Simulation summary

Calculations on the initial uptake of SiHCl3 with no inhibitor on bare Si0.5Ge0.5(100), with buckled dimers (p(2×2)) versus amorphous SiO2 with 4.1 OH per nm² (precursor at 10 Pa) with transition-state theory on r2SCAN+rVV10 (no better than guessing on published processes) (remark: this method missed its lab check on sticking probabilities; first steps on ideal surfaces, not a film's selectivity; one patch of a glass that a learned potential made; the slab has a lower form; this approach missed its lab check on selectivity) yield a log10 of the uptake rate on bare SiGe over that on SiO2 (400 °C) of 3.5, a log10 of the uptake rate on bare SiGe over that on SiO2 (500 °C) of 3.1 and a log10 of the uptake rate on bare SiGe over that on SiO2 (600 °C) of 2.1.